Calculated properties

| formula | symmetry | case | functional | remark | result |
|---|---|---|---|---|---|
| monoclinic HfO2 | - | Li_i–Si_Hf, charge 0, spin 1/2, about C1 symmetry, nucleus: O with 1 Si at 1.67 Å and 2 Hf at 2.14 to 2.15 Å, 1.67 Å from the atom with the most spin | r2SCAN on HSE06 geometries | this charge is never the stable one; in a test radical the isotropic part was over 25% off the all-electron value | isotropic ¹⁷O hyperfine coupling a -29.9 MHz; axial ¹⁷O hyperfine coupling b (A∥ = a + 2b) -8.73 MHz |
| tantalum nitride TaN | P-6m2 | unsupported 1.3-nm-thick nanosheet with (0001) faces, made, 9 atomic layers, Ta-terminated on both sides, ordered F adlayer of 6.7 atoms/nm² on the top surface, T = 300 K, transport along [1-100] | r2SCAN | not checked against measurements; a slightly lower magnetic state may exist | ballistic conductance per width 5.21 G₀/nm; ballistic conductance per cross-sectional area 0.311 ×10¹⁵ S/m²; ratio to the bulk's ballistic conductance per area 8.68; ratio to the bulk's conductivity (at the same constant relaxation time) 7.13 |
| amorphous form of In2O3 | - | O atom (bonded to 3 In; 3.05 Å from the defect) at an O vacancy (charge +2; the missing O was bonded to 4 In; nearest metals In at 2.1 Å, In at 2.1 Å, In at 2.6 Å, In at 3.0 Å and In at 3.5 Å) | r2SCAN | such values missed their lab check; a learned potential made the glass | quadrupole coupling C_Q of ¹⁷O 5.91 MHz; field-gradient asymmetry η 0.34 |
| AlH(CH3)2* → AlH(CH3)* + CH3* on PF3-precovered (3.2 nm⁻²) Al/Ni-terminated NiAl(110) | - | in-plane cell area 0.94 nm² | harmonic transition-state theory on rev-vdW-DF2 | this method missed its lab check on clean surfaces' barriers | log10 of the forward rate constant in s⁻¹ (200 °C) 9.1; log10 of the forward rate constant in s⁻¹ (300 °C) 9.7; log10 of the forward rate constant in s⁻¹ (400 °C) 10.2; log10 of the backward rate constant in s⁻¹ (300 °C, per site at unit coverages) 8.0; log10 of the reaction probability per collision from the gas (300 °C, if the layer doesn't block it) 0.0 |
| gaseous ZnC19H37N3 in the saturated vapor over solid Zn2(C17H32N3)2(Et)2 (C17H32N3 has SMILES CCN(CC)C(=NC1CCCCC1)[N-]C1CCCCC1) | - | molecular crystal, space group P-1 | rev-vdW-DF2 | this method missed its lab check on differences between like compounds; melting and decomposition are ignored; this method overstates metal-organics' vapor pressures, on average over tenfold; a very soft mode may overstate the entropy and pressure; this functional's sublimation energies depend on the pseudopotentials | mole fraction (at the temperature where the vapor pressure is 1 Torr) 1 |
| amorphous HfAl2O5 network | - | one Ar atom, at one cell's bottleneck, in a ring of 4 Al, 1 Hf and 5 O atoms, centred 1.84 Å from the nearest atom of the undisturbed glass, closest contact Ar to O 2.38 Å | PBE0-D3(BJ) on r2SCAN+rVV10 geometries | not checked against measurements; a learned potential made the glass; counted from a lower form of the glass | barrier to diffusion (highest point of the easiest path through the glass, relative to the lowest site) 2.61 eV |
| Ti diffusion along the (10-12)[1-210] symmetric tilt grain boundary in hcp Ru | - | - | RPBE | the same calculation in r2SCAN missed its lab check; may depend on the cell's width | migration barrier of the Ti interstitial or interstitialcy (along [10-1-1]) 1.38 eV |
| YAG (Y3Al5O12) | - | Cu_Y center | HSE06 | this charge state isn't settled | distance from the Cu atom to its nearest neighbour, O (charge -1) 1.94 Å; displacement of the Cu atom from the lattice site (charge -1) 0.78 Å; distance from the Cu atom to its nearest neighbour, O (charge -2) 2.26 Å; displacement of the Cu atom from the lattice site (charge -2) 0.15 Å |
| diamond-cubic Ge | Fd-3m | C on Ge's site next to N on Ge's site, at the measured lattice, charge 0, spin 1/2, about C3v symmetry, nucleus: Ge with 4 Ge at 2.44 to 2.50 Å, 3.88 Å from the atom with the most spin, mean of 6 alike | DD-PBE0 on HSE06 geometries | - | net spin on the atom (in its Voronoi cell) 0.009 electrons |
| pristine MgO(100) | - | ordered monolayer of the sulfonic acid C10H5F17O3S (R-SO3H → RSO3* + H*, R = 1H,1H,2H,2H-perfluorodecyl, H* on a surface anion), molecules packed at 3.79 per nm², 2 to a cell | BEEF-vdW on rev-vdW-DF2 geometries | this kind of calculation missed its lab check; such changes were mostly too negative | change in work function on coating (the step in the vacuum level, with no band bending) 2.57 eV |
| amorphous indium-gallium oxide (2:1 In:Ga) | - | O atom (bonded to 3 In and 1 Ga; to 2 In and 1 Ga without the defect; 2.21 Å from the defect) at interstitial H (charge -1; as H on metal; nearest metals Ga at 1.8 Å, In at 1.9 Å, Ga at 2.5 Å, Ga at 2.9 Å and Ga at 3.1 Å) | LAK on r2SCAN geometries | such values missed their lab check; a learned potential made the glass; usually not the lowest form at this charge | quadrupole coupling C_Q of ¹⁷O -2.18 MHz |
| scission of SiH3N(CH3)2* into N(CH3)2* and SiH3* on Si-terminated MoSi2 (112) in its tetragonal form, precovered with 14.5 F atoms per nm² | - | in-plane cell area 1.24 nm² | harmonic transition-state theory on rev-vdW-DF2 | this method missed its lab check on clean surfaces' barriers; the layer has a lower arrangement that the search missed; the barrier may be too high, as the path starts above the reactants' lowest state; the surface itself rearranges; the layer rearranges into a higher form than its reference, and a lower one may exist; may include a further rebuilding of the surface; may be too fast, as any rise to the separated fragments isn't counted | log10 of the reaction probability per collision from the gas (300 °C, if the layer doesn't block it) -25.4 |
| alpha-TeO2 | - | Ag_i center | HSE06 | a lower state may be missing; this method missed its lab check | lowest stable charge -1 e |
| amorphous indium-gallium oxide (3:1 In:Ga) | - | In atom (bonded to 5 O; to 6 O without the defect; 3.38 Å from the defect) at interstitial H (charge -1; as H on metal; nearest metals In at 1.7 Å, In at 2.0 Å, In at 3.0 Å, In at 3.3 Å and In at 3.4 Å) | LAK on r2SCAN geometries | such values missed their lab check, which had only other elements; a learned potential made the glass; usually not the lowest form at this charge | quadrupole coupling C_Q of ¹¹⁵In 267 MHz |
| regular O atom (as a self-trapping site) near the interface of amorphous HfO2 on amorphous SiO2 | - | 1.1 Å from interface 1 in a-HfO2, coordinated by 2 Hf | HSE06 | one site in one model; the glass itself may hold the carrier; this method missed its lab check | transition level above valence band of amorphous HfO2 (+2/0) 0.35 eV; transition level below conduction band of amorphous HfO2 (+2/0) 5.20 eV; transition level above valence band of amorphous SiO2 (+2/0) 1.17 eV; transition level below conduction band of amorphous SiO2 (+2/0) 6.30 eV |
| isolated Cu adatom on Pt(111) covered with 0.25 ML of C | - | - | r2SCAN+rVV10 | not checked against measurements; a lower route may have been missed; the program warned about an electronic state; the added element's arrangement is assumed | hopping diffusion barrier in the easiest direction 0.498 eV |